First-principles data

When As2S3 (α, orpiment, P21/c) is measured, the formation enthalpy is -85.8 kJ/mol (298.15 K). r²SCAN+rVV10 gives As2S3 (Pmn21, No. 31) a formation energy per atom of -0.2 eV per atom. PBEsol gives CuSc2N (P4/nmm, No. 129) a bulk resistivity at room temperature of 20 μΩ·cm. a thermal average over PBEsol's bands (fitted to HSE06's, with spin-orbit coupling) gives cubic BAs (F-43m, No. 216) (carriers: holes) a hole conductivity effective mass (HSE06 bands) of 0.348 m_0. PBE0 predicts that TaGaSrBaO6 (F-43m, No. 216) has an electronic contribution to the dielectric constant of 4.11, a lowest optical phonon frequency at Γ of 76 cm^-1 and a maximum phonon frequency ω_max at Γ (with NAC) of 843 cm^-1.